Computed values

When BH₂* on Ni(111) is calculated with rev-vdW-DF2, the shortest B–Ni bond length between adsorbate and surface is 1.95 Å, the shortest H–Ni bond length between adsorbate and surface is 1.58 Å and the longest B-H bond length in the adsorbate is 1.36 Å.